Computed values

Calculations on an ultrathin sheet of O1-cobalt dioxide [P-3m1] (thickness of 3 layers) with PBE+D3(BJ) yield a mean distance to the closest neighbouring atom of 1.877 Å, a vertical distance between the top and bottom atoms of 10.76 Å and an average layer-to-layer distance of 4.436 Å. With GGA-PBEsol, we obtain for a (11-20) slab of InGa2As3 [P3m1] (4.1-Å-thick slab) a mean distance to the closest neighbouring atom of 2.447 Å, a slab thickness d between the centres of the outermost atoms of 2.841 Å and a min. internuclear distance of 2.411 Å. Calculations on a (1 1 0) slab of rock-salt indium nitride [Fm-3m] (10.0-Å-thick slab) with GGA-PBE yield a mean distance to the closest neighbouring atom of 2.269 Å, a slab thickness d between the centres of the outermost atoms of 8.249 Å and a min. internuclear distance of 2.211 Å. Calculations on the (11-20) surface of wurtzite CdS [P63mc] (10.5 Å film) with GGA-PBE yield a mean distance to the closest neighbouring atom of 2.522 Å, a slab thickness d between the centres of the outermost atoms of 8.680 Å and a min. internuclear distance of 2.472 Å. Calculations on a (110)-oriented film of GaP (gallium phosphide) (around 12 angstroms thick, outermost phosphorus swapped out for nitrogen) with GGA-PBE yield a mean distance to the closest neighbouring atom of 2.177 Å, a vertical distance between the top and bottom atoms of 8.740 Å and a substituent–host NN distance in the slab of 1.934 Å. With GGA-PBE, we obtain for a (100)-oriented film of SiO2 (silica) (around 8 angstroms thick, outermost oxygen swapped out for selenium) a mean distance to the closest neighbouring atom of 1.881 Å, a vertical distance between the top and bottom atoms of 9.827 Å and a substituent–host NN distance in the slab of 2.374 Å. With GGA-PBE, we obtain for a (1 1 0) slab of Co (cobalt) [Fm-3m] (20.0-Å-thick slab) a mean distance to the closest neighbouring atom of 2.445 Å, a slab thickness d between the centres of the outermost atoms of 18.42 Å and a min. internuclear distance of 2.363 Å. Calculations on the (100) surface of ScB2N3 [C2/m] (15.9 Å film) with GGA-PBE yield a mean distance to the closest neighbouring atom of 1.583 Å, a slab thickness d between the centres of the outermost atoms of 14.43 Å and a min. internuclear distance of 1.434 Å. Calculations on a (1 0 0) slab of Ni2MnGa [I4/mmm] (3.8-Å-thick slab) with GGA-PBE yield a mean distance to the closest neighbouring atom of 2.447 Å, a slab thickness d between the centres of the outermost atoms of 2.251 Å and a min. internuclear distance of 2.447 Å. Calculations on the (010) surface of Ba2LaNbO6 [C2/m] (6.1 Å film) with GGA-PBE yield a mean distance to the closest neighbouring atom of 2.146 Å, a slab thickness d between the centres of the outermost atoms of 4.994 Å and a min. internuclear distance of 1.842 Å. Calculations on a (11-20) slab of ordered In0.5Ga0.5P0.25As0.75 [R3m] (4.1-Å-thick slab) with LDA yield a mean distance to the closest neighbouring atom of 2.398 Å, a slab thickness d between the centres of the outermost atoms of 2.818 Å and a min. internuclear distance of 2.270 Å. Calculations on the (100) surface of Sr2ZrTiO6 [I4/m] (5.7 Å film) with GGA-PBE yield a mean distance to the closest neighbouring atom of 2.025 Å, a slab thickness d between the centres of the outermost atoms of 4.820 Å and a min. internuclear distance of 1.781 Å. Calculations on a (11-20) slab of Ga2AlAs3 [P3m1] (4.0-Å-thick slab) with r²SCAN yield a mean distance to the closest neighbouring atom of 2.388 Å, a slab thickness d between the centres of the outermost atoms of 2.482 Å and a min. internuclear distance of 2.386 Å. With GGA-PBE, we obtain for a (0 1 0) slab of Fe3Pd [Cmmm] (4.2-Å-thick slab) a mean distance to the closest neighbouring atom of 2.468 Å, a slab thickness d between the centres of the outermost atoms of 2.267 Å and a min. internuclear distance of 2.393 Å. Calculations on a (10-10) slab of TlBiTe2 (thallium bismuth telluride) [R-3m] (7.9-Å-thick slab) with GGA-PBE yield a mean distance to the closest neighbouring atom of 3.037 Å, a slab thickness d between the centres of the outermost atoms of 7.731 Å and a min. internuclear distance of 2.884 Å. With GGA-PBEsol, we obtain for a (11-20) slab of YInTeSe [R3m] (4.2-Å-thick slab) a mean distance to the closest neighbouring atom of 2.834 Å, a slab thickness d between the centres of the outermost atoms of 2.563 Å and a min. internuclear distance of 2.686 Å. Calculations on a (0 1 0) slab of YIrC2 [Amm2] (11.6-Å-thick slab) with GGA-PBE yield a mean distance to the closest neighbouring atom of 1.850 Å, a slab thickness d between the centres of the outermost atoms of 10.51 Å and a min. internuclear distance of 1.307 Å. Calculations on a (11-20) slab of ordered Cd0.2Hg0.2Zn0.6S [R3m] (7.8-Å-thick slab) with GGA-PBEsol yield a mean distance to the closest neighbouring atom of 2.329 Å, a slab thickness d between the centres of the outermost atoms of 6.756 Å and a min. internuclear distance of 2.237 Å. Calculations on a (1 1 0) slab of LiCuO [I4/mmm] (12.0-Å-thick slab) with GGA-PBE yield a mean distance to the closest neighbouring atom of 1.895 Å, a slab thickness d between the centres of the outermost atoms of 10.08 Å and a min. internuclear distance of 1.847 Å. With GGA-PBEsol, we obtain for the (11-20) surface of Nb2CN [R-3m] (7.8 Å film) a mean distance to the closest neighbouring atom of 2.098 Å, a slab thickness d between the centres of the outermost atoms of 6.346 Å and a min. internuclear distance of 2.072 Å. Calculations on the (11-20) surface of Ca4Sb2Se [P-6m2] (5.0 Å film) with GGA-PBEsol yield a mean distance to the closest neighbouring atom of 2.879 Å, a slab thickness d between the centres of the outermost atoms of 3.522 Å and a min. internuclear distance of 2.728 Å. With GGA-PBEsol, we obtain for a (0 1 0) slab of Fe5CoNi2 [Cmm2] (3.8-Å-thick slab) a mean distance to the closest neighbouring atom of 2.361 Å, a slab thickness d between the centres of the outermost atoms of 1.937 Å and a min. internuclear distance of 2.293 Å. With GGA-PBEsol, we obtain for a (0 1 0) slab of ordered In0.6Al0.2Ga0.2P [Cm] (4.0-Å-thick slab) a mean distance to the closest neighbouring atom of 2.359 Å, a slab thickness d between the centres of the outermost atoms of 2.852 Å and a min. internuclear distance of 2.287 Å. With GGA-PBE, we obtain for a (11-20) slab of Al4BiAs2Sb [R3m] (10.7-Å-thick slab) a mean distance to the closest neighbouring atom of 2.533 Å, a slab thickness d between the centres of the outermost atoms of 9.639 Å and a min. internuclear distance of 2.444 Å.